First-principles data

1. amorphous-phase InGaZnO4, O atom (bonded to 2 In and 1 Ga; 3.33 Å from the defect) at interstitial H (charge -1; as a hydroxyl; nearest metals Ga at 2.5 Å, Zn at 2.7 Å, In at 3.0 Å, In at 3.2 Å and Zn at 3.6 Å): DFT (r2SCAN) (remark: such values missed their lab check; a learned potential made the glass; metals trap two of the electrons, and in HSE06 such forms are almost never as stable as charge +1; includes a lasting rearrangement of the glass) NQCC C_Q for ¹⁷O 5.48 MHz, asymmetry ηQ of the quadrupole coupling tensor 0.71